Computed values

GFN1-xTB (tight binding) run on NbS2 (niobium(IV) sulfide), neutral Nb monovacancy in a sheet, 36-atom cell finished: average DOS within approximately ±0.4 eV of the Fermi level = 0.933 states/eV per atom
DFT (PBEsol) run on LaPd2Sb2 (space group P4/nmm), Pb substituting for Sb (5-fold site), 12.5% Pb finished: average DOS within approximately ±0.4 eV of the Fermi level = 0.416 states/eV per atom
r2SCAN meta-GGA run on GeSi2C2Sn (space group P3m1), P substituting for C (next to 4 Si), 1 in 8 finished: average DOS within approximately ±0.4 eV of the Fermi level = 0.108 states/eV per atom
DFT (PBEsol) run on HfN3Zr2 (space group P-3m1), Na-for-Hf substitution, 25% Na finished: average DOS within approximately ±0.4 eV of the Fermi level = 0.291 states/eV per atom
DFT (PBEsol) run on ordered Ge0.125Si0.875 (space group R3) finished: average DOS within approximately ±0.4 eV of the Fermi level = 0.135 states/eV per atom
DFT (PBEsol) run on copper(II) aluminate spinel (remark: doubtful: the average over energy may be far from the value at the Fermi level itself, and can even change the other way) finished: average DOS within approximately ±0.4 eV of the Fermi level = 0.449 states/eV per atom, degree of spin polarisation around EF = -76.35 %
r2SCAN+rVV10 run on AuCdSn2 (space group P-3m1) finished: average DOS within approximately ±0.4 eV of the Fermi level = 0.346 states/eV per atom
DFT (PBEsol) run on TaSiC2 (space group P3m1), As substituting for C (site 3 of 6), 1 in 18 finished: average DOS within approximately ±0.4 eV of the Fermi level = 0.331 states/eV per atom
DFT (PBE) run on pyrite-type silicon diarsenide, neutral Si monovacancy, 24-atom cell finished: average DOS within approximately ±0.4 eV of the Fermi level = 0.368 states/eV per atom
r2SCAN meta-GGA run on CoCuNi (space group P3m1) finished: average DOS within approximately ±0.4 eV of the Fermi level = 0.880 states/eV per atom, degree of spin polarisation around EF = -67.05 %, largest atomic spin magnetic moment = 1.954 μB
DFT (PBE) run on Ni3Sn-type MoRh3, neutral Mo monovacancy, 24-atom cell finished: average DOS within approximately ±0.4 eV of the Fermi level = 0.915 states/eV per atom
DFT (PBEsol) run on C3Hf2N3Ti4 (space group P1), F-for-C substitution (site 3 of 3), 1 in 6 finished: average DOS within approximately ±0.4 eV of the Fermi level = 0.354 states/eV per atom
r2SCAN meta-GGA run on rock-salt TaC (space group Fm-3m), neutral Ta vacancy, 32-atom cell finished: average DOS within approximately ±0.4 eV of the Fermi level = 0.281 states/eV per atom
r2SCAN meta-GGA run on CaCu5-type Ni5Y finished: average DOS within approximately ±0.4 eV of the Fermi level = 0.850 states/eV per atom, degree of spin polarisation around EF = -49.12 %, largest atomic spin magnetic moment = 0.447 μB
DFT-LDA run on C5GePb2Si4 (space group Cm) (remark: doubtful: the cells may differ in a second way, such as a distortion that only some of them made, so their differences needn't come from the stated change) finished: average DOS within approximately ±0.4 eV of the Fermi level = 0.218 states/eV per atom
rVV10 run on 1T-titanium(IV) selenide (space group P-3m1), Al-for-Ti substitution, 1 in 9 finished: average DOS within approximately ±0.4 eV of the Fermi level = 0.303 states/eV per atom